Simulation summary

r2SCAN+D3(BJ) gives a two-dimensional (2D) nanosheet of Ti2Sn3Se10 (space group C2/m, monoclinic) (1L nanosheet) an enthalpy of formation of -0.65 eV/atom.
DFT (LDA) predicts that the K2ZrF6(110) surface (space group C2/c, monoclinic) (11.3 Å thick film) (remark: doubtful: it includes the strain energy of another functional's geometry) has a surface energy γ of 0.41 J m⁻².
DFT-HSE06 predicts that the (010) surface of La2ZnIrO6 (space group P21/c) (11.5 Å film) has a surface energy γ of 1.27 J m⁻².
DFT-HSE06 predicts that the Sc2S2Te(010) surface (space group Immm, orthorhombic) (5.1 Å thick film) has a theoretical smallest direct gap of 2.746 eV.
DFT-HSE06 gives the ordered Mg0.25Hg0.75S0.75Se0.25(11-20) surface (space group R3m, rhombohedral) (4.2 Å thick film) a conduction band minimum below the vacuum level of 3.79 eV.
DFT-r2SCAN predicts that Na10CuAgAs4 (space group P2/m, monoclinic) has a ρ of 3.179 g/cm3, an average distance from each atom to its closest neighbor of 2.786 Å, an a of 8.684 Å, a b-axis length of 5.010 Å, a unit-cell parameter c of 8.897 Å and a conventional unit cell angle β of 108.9 degrees.
r2SCAN+rVV10 predicts that the Ba2MnB2O6(100) surface (space group C2/m, monoclinic) (12.5 Å thick film) (remark: not the ground state) has a theoretical E_gap of 2.01 eV.
r2SCAN+D3(BJ)-ATM gives N substituting for O (site 2 of 2) in Cs4O5At (space group I4) (1 in 15) (remark: doubtful: the cell isn't fully relaxed) a substitution energy E_sub of 4.44 eV.
DFT-r2SCAN gives the (100) surface of Y3Sn7 (space group Cmmm) (4.4 Å film) an average distance from each atom to its closest neighbor of 3.001 Å, an extent of the slab's atomic coordinates along the surface normal of 2.725 Å and a minimum atomic pair distance r_min of 2.883 Å.
r2SCAN+D3(BJ) predicts that a two-dimensional (2D) nanosheet of ordered WSe0.5Te1.5 (space group Pm, monoclinic) (4L) has a DOS within ~0.2 eV of EF of 0.169 states/eV per atom.
MS0 gives neutral antimony on the gold site (SbAu) in La2AuSb4 (space group P-4m2, tetragonal) (28 atoms per supercell) a DOS within ~0.4 eV of EF of 0.393 states/eV per atom.
DFT (LDA) gives Au8CuGe2 (space group C2/m, monoclinic) a DOS within ~0.4 eV of EF of 0.289 states/eV per atom.